Q: What does r²SCAN ΔSCF on r²SCAN+rVV10 geometries give for a Ta atom (bonded to 5 F, and to 2 O of the surface) of intact adsorbed TaF5 on amorphous HfO2 with a surface OH density of 6.7 nm⁻² (surface coverage 0.84 nm⁻²) (remark: not checked against measurements; one small patch, and a learned potential made the glass; less sure for a transition metal in a compound)?
A: The initial-state part of the Ta 4f7/2 shift (relative to Ta bonded to 5 F in gaseous TaF5) is -1.38 eV.